orthorhombic ordered In0.25Ga0.25Al0.5P [Amm2, orthorhombic], Ti_In defect, 1 in 4
functional: DFT (PBEsol)
energy of substitution: 0.07 eV

monoclinic NaYP2O7 [P21, monoclinic], Ge_P defect (site 1 of 2), 1 in 8
functional: HSE06 hybrid DFT
energy of substitution: 5.74 eV

elpasolite Rb2NaCuF6, Au_Cu defect, 1 in 4
functional: DFT (PBEsol)
energy of substitution: 2.50 eV

orthorhombic NiSi [Pmmn, orthorhombic], Ga_Ni defect, 1 in 16
functional: r²SCAN+rVV10
remark: doubtful: it includes the strain energy of another functional's geometry
energy of substitution: 3.11 eV

2H-Ge, B_Ge defect, 1 in 48
functional: DFT (PBEsol)
remark: doubtful
energy of substitution: 0.73 eV

monoclinic Sr8RhAu2 [C2/m, monoclinic], Cu_Au defect, 1 in 6
functional: r²SCAN+SOC
remark: doubtful: it includes the strain energy of another functional's geometry
energy of substitution: 1.92 eV

GeAs2Te4 [R-3m], Mn substituting for Ge, 1 in 4
functional: DFT-LDA
remark: doubtful: it includes the strain energy of another functional's geometry
energy of substitution: 0.81 eV

trigonal Ni4Ag3In3 [P-3m1, trigonal], Ga_In defect (11-fold site), 1 in 9
functional: PET-OMAD-S (machine-learned potential)
energy of substitution: -0.09 eV